surface decomposition of CH3CH2CH2CH2* to CH3CH2CH2CH* + H* on the Si termination of tetragonal-phase WSi2(112) / RPBE//rev-vdW-DF2 (remark: the barrier may be too low, as DFT didn't follow the whole path) / Ea from the adsorbed reactant 1.72 eV
gaseous acetylacetone (enol) (Hacac), C atom (bonded to O and 2 C; C-O 1.25 Å, C-C 1.43 to 1.50 Å), isolated molecular species / r²SCAN on r²SCAN+rVV10 geometries / Q_Bader of C (ground state) 0.87 e / Bader charge on core-ionised C, counting the hole's positive charge -0.29 e
amorphous mixed oxide of indium, gallium and zinc in the atomic proportions 2:1:2, O atom (bonded to 3 In and 1 Zn; 2.90 Å from the defect) at an O vacancy (charge +2; the missing O was bonded to 3 In and 1 Zn; nearest metals In at 2.1 Å, Zn at 2.1 Å, In at 2.3 Å, In at 2.7 Å and In at 3.3 Å) / r²SCAN (remark: not checked against measurements; a learned potential made the glass; without the cell's charged background, about 0.2 eV higher per unit of positive charge; with the core hole its sign may differ) / O 1s binding energy shift without final-state effects, relative to the O average in the defect-free film 0.57 eV / O 1s BE shift (initial state only, same atom, defective minus pristine) 0.46 eV
AsIn4P3 (No. 215), tin-for-phosphorus substitution, ordered phase of the alloy / r²SCAN+rVV10 with HSE06 band edges (remark: this method missed its lab check) / transition level ε(+/0) measured from the VBM 0.23 eV / transition level ε(+/0) measured down from the CBM 0.92 eV / transition level ε(0/-) measured from the VBM 0.52 eV / transition level ε(0/-) measured down from the CBM 0.63 eV
Mo (No. 229), [0-11]-oriented step edge, as found on vicinal surfaces inclined toward (100), on the (211) face, unreconstructed, monatomic height / r²SCAN+rVV10 on rescaled PBEsol geometries (remark: this method missed its lab check; not converged with the slab's thickness or the k-mesh; depends on the convention for the terraces' area, here their perpendicular projection) / step energy per unit length normalized to that of the step along [-111] 1.45
aqueous-phase oxidation of Si(OH)3-SnH3 (a model cluster for SiGeSn) with H2O2 at the Si-Sn bond, 3 extra explicit H2O, [etchant] = 1 M, multistep oxidation pathway / ωB97M-V/C-PCM//B3LYP-D4 (remark: this method missed its lab check) / free energy of activation ΔG_act (25 °C, max. rise from reactants or any prior minimum) 78.7 kJ/mol / log10 of the pseudo-first-order Eyring rate constant per bond in s⁻¹ at 25 °C and 1 mol/L etchant -1.0
clean Cu(111) surface, reaction Co(CO)3(NO) → O* + C3CoNO3*, lateral cell area: 0.88 nm² / optB88-vdW//r²SCAN+rVV10 (remark: not checked against measurements) / reaction energy before product desorption, relative to the separated reactants, with the surface annealed -1.26 eV
the reaction Al(CH3)3Cl* → Al(CH3)2Cl* + CH3* on Ru(0001) / harmonic transition-state theory on r²SCAN+rVV10//rev-vdW-DF2 (remark: the same calculation in rev-vdW-DF2 missed its lab check on barriers; the path may not begin at the reactant's pose; only an estimate, as no saddle converged; further bonds break past the saddle) / log10 of the backward rate constant in site⁻¹ s⁻¹ at 300 °C and unit coverages 0.6
one Rh atom on free-standing monolayer 1T-HfS2 with one S vacancy in the upper face / RPBE on r²SCAN+rVV10 geometries (remark: not checked against measurements) / out-of-plane diffusion barrier across the sheet from the top side, from the landing site 1.63 eV / Eb(bottom→top) through the sheet, referenced to the landing site 1.68 eV
HfO4Zr (No. 7), gallium-for-hafnium substitution next to a nitrogen-for-oxygen substitution, polar orthorhombic phase, Hf and Zr in alternate (001) planes, charge -2, on the O site with 2 Hf at 2.12 to 2.24 Å and 2 Zr at 2.15 to 2.26 Å, atom: Ga with 4 O at 1.94 to 2.30 Å and 1 N at 1.95 Å, part of the defect / PBEsol ΔSCF on r²SCAN geometries (remark: such values missed their lab check, which had only other elements) / Ga 2p XPS chemical shift vs. Ga on the Hf site (q = -1) -0.38 eV
bare (101)-oriented anatase TiO2 substrate, ordered monolayer of the sulfonic acid C4H10O3S (R-SO3H → RSO3* + H*, R = butyl, H* on a surface anion), 5.17 × 10¹⁴ molecules/cm², 2 per cell / r²SCAN+rVV10 on rev-vdW-DF2 geometries (remark: not checked against measurements) / energy change per molecule on reaction of the gas with the uncoated surface (negative if energy is released) -1.88 eV
amorphous mixed oxide of indium, gallium and zinc in the atomic proportions 5:1:6, O atom (bonded to 1 In and 3 Zn; 3.95 Å from the defect) at interstitial H (charge -1; as a hydroxyl; nearest metals Zn at 2.4 Å, Zn at 2.5 Å, Zn at 2.5 Å, Ga at 2.7 Å and In at 2.8 Å) / HSE06 on r²SCAN geometries (remark: such values missed their lab check; a learned potential made the glass; it may ionize in a larger cell; metals trap two of the electrons, and in HSE06 such forms are almost never as stable as charge +1; includes a lasting rearrangement of the glass; the sign means little, as η is near 1) / ¹⁷O quadrupole coupling C_Q (eQV_zz/h) -3.21 MHz